Task: estimate the DFT (LDA) result for monoclinic Al₄P₃As in Pm.
Answer: computed widest gap near the Fermi level 1.617 eV and computed gap between filled and empty levels 1.617 eV

Task: estimate the PBE+D3 result for Al on the Ge site in α-quartz GeO₂ in P3₂21 (16.7% Al substitution).
Answer: computed widest gap near the Fermi level 2.760 eV and computed gap between filled and empty levels 0.093 eV
When undoped GeO2 (hexagonal, quartz type, P3121) is measured, the band gap is 6.6 eV.

Task: estimate the HSEsol result for Mg substituting for Na in Na6MnCl8 in Fm-3m (16.7% Mg) (remark: doubtful: the moment doesn't fit the electron count, so bands are partly filled on this k-mesh).
Answer: computed widest gap near the Fermi level 2.947 eV, computed gap between filled and empty levels 0.000 eV, net spin moment of the cell 4.25 μB and largest spin moment on one atom 4.074 μB

Task: estimate the DFT-HSE06 result for a neutral O monovacancy in cubic scandium magnesium oxide Sc₂MgO₄ in Fd3̄m (simulation box of 28 atoms).
Answer: computed widest gap near the Fermi level 3.223 eV and computed gap between filled and empty levels 2.145 eV